{"formula": "Ca2Ni2O5", "sg": "P4/mmm", "case": "+3.6% biaxial strain in the (110) plane, other dimensions held", "xc": "HSE", "energy relative to the unstrained structure [meV per atom]": 29.81, "half-trace of the in-plane stress tensor (compression negative) [GPa]": 11.26}